DFT results

Compound, Symmetry, Case, Functional, Result
Ti2Cu3Al, Cmmm, -, PBEsol+DMFT, maximum dynamically screened moment of a d shell in the paramagnetic state 0.437 μB; maximum instantaneous local moment of a d shell 1.713 μB; quasiparticle mass enhancement 1.366
Ta₂La₃N₆, -, "(101)-oriented film, ~12 Å thick, outermost Ta replaced by Cr", PBEsol+DMFT, maximum dynamically screened moment of a d shell in the paramagnetic state 1.989 μB; maximum instantaneous local moment of a d shell 2.527 μB